Ru(0001) with a quarter monolayer of atomic oxygen adsorbed at hcp hollows in a (2×2) arrangement, surface Ru atom (bonded to O and 9 Ru, and to 2 C and Cr of the adsorbate; 0.9 Å below the adsorbate-free surface's top heavy atom; one of 3 alike) beside intact adsorbed Cr(CO)6, surface coverage 0.99 nm⁻²
functional: r²SCAN on r²SCAN+rVV10 geometries
remark: at best metastable, as a reacted form is lower
ground-state partial charge on Ru from Bader analysis: 0.35 e
Bader charge of Ru with the core hole (hole charge included): 0.03 e